Simulation summary

When AlNY₃ (Pm3̄m, no. 221) is calculated with r²SCAN+rVV10, the energy of formation is -1.11 eV/atom.
We ran HSE03 on Pt₃Ta₅ (Cmmm, no. 65) and found that its volume is 16.7 Å³/atom.